{"formula": "amorphous In-Zn-O with In:Zn = 1:3", "case": "O atom (bonded to 1 In and 3 Zn; 3.24 Å from the defect) at an O vacancy with one H 3.0 Å away (charge -1; as H on metal; the missing O was bonded to 1 In and 3 Zn; the metals nearest to the vacant site are Zn at 1.4 Å, Zn at 1.5 Å, In at 2.1 Å, Zn at 2.5 Å and Zn at 3.2 Å)", "xc": "DFT (r2SCAN)", "remark": "not checked against measurements; a learned potential made the glass; it may ionize in a larger cell; metals trap two of the electrons, and in HSE06 such forms are almost never as stable as charge +1; without the cell's charged background, about 0.2 eV higher per unit of positive charge; with the core hole its sign may differ", "O 1s XPS binding energy shift (initial-state approximation) referenced to the mean of all O sites in the defect-free film [eV]": 0.25, "O 1s binding energy shift without final-state effects, relative to the same atom in the absence of the defect [eV]": 0.13}